Computed values

We ran DFT (r2SCAN) on a Zn atom (bonded to 4 O; 2.96 Å from the defect) at interstitial H (charge +1; as a hydroxyl; nearest metals In at 2.6 Å, In at 2.7 Å, Zn at 2.8 Å, Zn at 3.0 Å and In at 3.1 Å) in amorphous InGaZnO4 of low density (5.53 g/cm³) (remark: not checked against measurements; a learned potential made the glass; without the cell's charged background, about 0.2 eV higher per unit of positive charge; with the core hole its sign may differ) and found that its Zn 1s XPS binding energy shift (initial-state approximation) referenced to the mean of all Zn sites in the defect-free film is 0.06 eV and its defect-induced initial-state shift in the Zn 1s binding energy of the same atom is -0.01 eV.